* bare Pt(111), surface Pt atom (bonded to 9 Pt, and to C of the adsorbate; 0.2 Å above the adsorbate-free surface's top heavy atom; one of 2 alike) beside reacted GaMe3 (split into CH3Ga (on Pt) and 2 × CH3 (on Pt)), coverage 0.94 per nm²: r2SCAN+rVV10 (remark: other products may be lower) smallest bond length d(Pt–Pt) 2.76 Å, longest Pt–Pt bond 2.93 Å, Pt–C bond length to the adsorbate 2.06 Å